Computed values

## ordered InP0.375Sb0.625 (P4mm, No. 99)
LDA results
density of states within about 0.4 eV of the Fermi level: 0.416 states/eV per atom

## Cd4HgSe5 (R3m)
MGGAC results
mean electron mass: 0.12 electron masses

## MnIr3Al2 (P-3m1, No. 164), Ge_Al center, 1 in 12
r2SCAN results
substitution energy: 1.75 eV

## ordered In0.6Al0.4Sb (I-4m2, No. 119)
HSE06 results
calculated widest gap near the Fermi level: 0.919 eV
calculated gap between filled and empty levels: 0.919 eV

## NiVO4 (C2/c, No. 15), (1 1 0) facet, 9.0 Å film
BLYP results
net moment: 0.33 μB per atom

## L12-ordered CrPt3, Sn_Cr center, 1 in 8
N12 results
remark: doubtful: it includes the strain energy of another functional's geometry
substitution energy: -0.76 eV

## Ag2CuInSe4 (I-42m, No. 121), (1 0 0) facet, 7.1 Å film
PBEsol results
work function: 5.42 eV

## Mg5PdAg4 (P4/mmm, No. 123), (1 1 0) facet, 9.2 Å film
HSE06 results
density of states within about 0.2 eV of the Fermi level: 0.379 states/eV per atom

## InGa3Al2Te6 (Cm)
r2SCAN+D3(BJ) results
volume: 31.7 Å³ per atom

## Ti7GaN2 (Fm-3m), P substituting for N, 1 in 8
r2SCAN results
lattice constant a: 8.356 Å
mean distance from the doped site to its 6 nearest neighbours: 2.238 Å
change in volume per atom: 3.684 %

## ordered In0.5Al0.5P0.5As0.5 (Pmn21, No. 31), (1 0 0) facet, 6.1 Å film
r2SCAN results
electron affinity: 4.66 eV

## Nb5Mo (P4/mmm), (110) surface, 4.6 Å film
MACE-MPA-0 (machine-learned potential) results
surface energy: 2.13 J/m²